DFT results

Crystal & Symmetry & Functional & Remark & Result \\
\hline
CdAs & Pbca & r²SCAN & - & dE_g/dP 18.7 meV/GPa; calculated volumetric deformation potential of the energy gap -1.09 eV; calculated dE_g^dir/d ln V -2.26 eV; hydrostatic bulk modulus 58.2 GPa \\
Ag2HgSnS4 & I-42m & r²SCAN+rVV10 & - & dE_g/dP 17.3 meV/GPa; calculated volumetric deformation potential of the energy gap -1.05 eV; calculated dE_g^dir/d ln V -1.05 eV; hydrostatic bulk modulus 60.8 GPa \\
FeRhNbO6 & P42nm & r²SCAN+U & - & dE_g/dP -3.0 meV/GPa; calculated volumetric deformation potential of the energy gap 0.67 eV; calculated dE_g^dir/d ln V 0.68 eV; volume dependence of the magnetic moment, ∂ln m/∂ln V 0.25; hydrostatic bulk modulus 226 GPa \\
GaSbCl6 & P21/c & r²SCAN+rVV10 & - & dE_g/dP -129 meV/GPa; calculated volumetric deformation potential of the energy gap 1.22 eV; calculated dE_g^dir/d ln V 1.27 eV; hydrostatic bulk modulus 9.4 GPa \\
CoSc7Cl12 & R-3 & r²SCAN & - & dE_g/dP -70.6 meV/GPa; calculated volumetric deformation potential of the energy gap 2.03 eV; calculated dE_g^dir/d ln V 1.86 eV; hydrostatic bulk modulus 28.8 GPa \\
Mg14ZnCrO16 & Pmmm & r²SCAN+U & - & dE_g/dP -7.2 meV/GPa; calculated volumetric deformation potential of the energy gap 1.20 eV; volume dependence of the magnetic moment, ∂ln m/∂ln V 0.05; hydrostatic bulk modulus 167 GPa \\
Sm3AgSiS7 & P63 & r²SCAN & 4f levels left out & dE_g/dP -22.5 meV/GPa; calculated volumetric deformation potential of the energy gap 1.65 eV; calculated dE_g^dir/d ln V 0.91 eV; hydrostatic bulk modulus 73.4 GPa \\
Ag2InGaS4 & I-4 & r²SCAN & - & dE_g/dP 32.7 meV/GPa; calculated volumetric deformation potential of the energy gap -2.07 eV; calculated dE_g^dir/d ln V -2.07 eV; hydrostatic bulk modulus 63.4 GPa \\
SrMg2F6 & P-31m & r²SCAN & - & dE_g/dP 79.0 meV/GPa; calculated volumetric deformation potential of the energy gap -5.76 eV; calculated dE_g^dir/d ln V -5.50 eV; hydrostatic bulk modulus 73.0 GPa \\
YZn3As3 & P63/mmc & r²SCAN & - & dE_g/dP -28.9 meV/GPa; calculated volumetric deformation potential of the energy gap 2.10 eV; calculated dE_g^dir/d ln V -2.10 eV; hydrostatic bulk modulus 72.5 GPa \\
MgTi3O6 & R-3 & r²SCAN+U & - & dE_g/dP -3.7 meV/GPa; calculated volumetric deformation potential of the energy gap 0.56 eV; calculated dE_g^dir/d ln V -0.16 eV; volume dependence of the magnetic moment, ∂ln m/∂ln V 0.53; hydrostatic bulk modulus 153 GPa \\
La3Nb2N5Se2 & I4/mmm & r²SCAN & - & dE_g/dP -15.6 meV/GPa; calculated volumetric deformation potential of the energy gap 1.77 eV; calculated dE_g^dir/d ln V 1.77 eV; hydrostatic bulk modulus 114 GPa \\
BiPaO4 & I41/amd & r²SCAN & - & dE_g/dP -1.2 meV/GPa; calculated volumetric deformation potential of the energy gap 0.24 eV; calculated dE_g^dir/d ln V -0.47 eV; hydrostatic bulk modulus 196 GPa \\
tetrabromophosphonium tribromide & Pnma & r²SCAN+rVV10 & - & dE_g/dP -197 meV/GPa; calculated volumetric deformation potential of the energy gap 2.13 eV; calculated dE_g^dir/d ln V 2.09 eV; hydrostatic bulk modulus 10.8 GPa \\
AlSiAsS & P3m1 & r²SCAN+rVV10 & - & dE_g/dP -296 meV/GPa; calculated volumetric deformation potential of the energy gap 7.30 eV; calculated dE_g^dir/d ln V 2.49 eV; hydrostatic bulk modulus 24.6 GPa \\
silver(I) dicyanamide & P3121 & r²SCAN+rVV10 & - & dE_g/dP -144 meV/GPa; calculated volumetric deformation potential of the energy gap 3.02 eV; calculated dE_g^dir/d ln V 3.02 eV; hydrostatic bulk modulus 21.0 GPa \\